First-principles data

r2SCAN predicts that Pt₂HfSn (Cmcm, No. 63) has a worst-axis ρ_0λ of 24.6 ×10⁻¹⁶ Ω m².
r2SCAN gives MnFePt₃ (C2/c, No. 15) a worst-axis ρ_0λ of 20.6 ×10⁻¹⁶ Ω m².